| Formula | Space group | Case | experiment | Method | Remark | Result |
|---|---|---|---|---|---|---|
| La7Co3 | P63mc | - | - | DFT (r2SCAN) | - | density of states within about 0.4 eV of the Fermi energy 1.016 states/eV per atom |
| HgGa2S4 | I-4 | on the lattice of HgGa2Se4 | - | DFT-PBE | - | lowest zone-center optical phonon frequency (negative if imaginary) 40.06 cm-1 |
| MoSSe | - | sheet, ε_biax = +4.8% in plane | - | DFT-PBEsol | - | electron affinity (EA) 4.6 eV |
| LaYV2O6 | Pmn21 | - | - | DFT-PBEsol | - | net magnetization 0.4 μB/atom |
| GeHf5N8 | Pm | - | - | SevenNet-0 (machine-learned potential) | - | GH 43.06 GPa; Young's modulus E in the Hill approximation 115.4 GPa; Voigt-Reuss-Hill Poisson ratio ν_VRH 0.340; longitudinal wave velocity of the polycrystalline aggregate 4.614 km/s; transverse wave speed cT in a polycrystalline solid 2.272 km/s; elastic Debye temperature θD 305.8 K |
| SiGe | P3m1 | under biaxial strain of -0.8% in the (0001) plane | - | GFN1-xTB (tight binding) | - | volume per atom 23 Å³ per atom |
| InAlN2 | Cm | - | Al0.5In0.5N (alloy, wurtzite, P63mc): optical gap 2.56 eV (film, sputtered on sapphire, degenerate n-type 10^20-10^21 cm-3, Burstein-Moss shifted) | DFT (r2SCAN) | - | calculated Eg^dir 1.607 eV |
| CoNiAl2 | P21 | at 6 GPa | - | optB88-vdW | - | density of states within about 0.2 eV of the Fermi energy 0.725 states/eV per atom |
| Ta3WN4 | Imm2 | under biaxial strain of -2% in the (010) plane | - | DFT (r2SCAN) | - | density of states within about 0.2 eV of the Fermi energy 0.277 states/eV per atom; E_strained − E_unstrained 22.32 meV per atom; direction-averaged in-plane stress σip (positive for tension) -17.16 GPa |
| Mg4ZnO5 | R-3m | - | - | SevenNet-l3i5+D3(BJ) (machine-learned potential) | - | GH 94.94 GPa; Young's modulus E in the Hill approximation 236.2 GPa; elastic stiffness c11 292.6 GPa; elastic stiffness c12 88.70 GPa; elastic stiffness c13 81.28 GPa; elastic stiffness c33 295.9 GPa |
| AuInS3 | C2/c | - | - | PBE+D3(BJ) | doubtful: it includes the strain energy of another functional's geometry | formation enthalpy -0.3 eV per atom |
| Fe2PtPdNi8 | P2/m | - | - | PET-OMat-S (machine-learned potential) | without LO-TO splitting | highest-frequency Γ mode without LO–TO splitting 267 cm-1 |
| tetragonal PbTiO3 | - | +4.5% uniaxial deformation along [110] | - | GW (G0W0@LDA) | - | calculated band gap 3.0 eV |
| AlYSc2O6 | P4/mmm | - | - | MACE-MPA-0 (machine-learned potential) | - | lowest zone-center optical phonon frequency (negative if imaginary) -282.9 cm-1 |
| ScNi6O8 | P-1 | - | - | PBE+U | - | largest on-site spin moment 1.730 μ_B |
| VSnS4 | P3m1 | under biaxial strain of -2.25% in the (0001) plane | - | LDA+U | - | net magnetization 0.2 μB/atom |